Computed values

Q: What does HSE06 give for Bi$_2$Cd$_3$OF$_{10}$ in C2, monoclinic?
A: The calculated smallest direct gap is 4.13 eV.

Task: estimate the HSE06+D3 result for Tl$_2$S (thallium(I) sulfide) in P6$_3$/mmc, hexagonal.
Answer: net magnetic moment μ 0.00 Bohr magnetons per atom

Task: estimate the HSEsol result for RhTaO4 in Pca21.
Answer: calculated smallest direct gap 3.02 eV, calculated fundamental gap including spin–orbit effects 2.93 eV, crystallographic density D$_x$ 8.95 g cm⁻³ and decomposition energy (negative if stable) 28 meV per atom

Q: What does r²SCAN+rVV10 give for Sr$_5$N$_3$ in Cmcm, orthorhombic?
A: The modulus of rigidity is 22 GPa and the Young's modulus of elasticity is 57 GPa.

Q: What does r²SCAN give for WCoSi in Ama2, orthorhombic?
A: The atomic volume is 12.0 Å³ per atom.

Task: estimate the r²SCAN+rVV10 result for NaCuCdSiSe4 in I-4.
Answer: K$_0$ 48 GPa

Q: What does r²SCAN give for a (211)-oriented CaHf$_4$O$_9$ surface in I$\bar{4}$, tetragonal (remark: may be polar)?
A: The surface energy γ is 1.42 J/m².

Q: What does r²SCAN give for a (213)-oriented Hf$_2$Ni$_2$AlSb surface in I$\bar{4}$2d, tetragonal (no spin) (remark: may be polar)?
A: The surface energy γ is 2.10 J/m².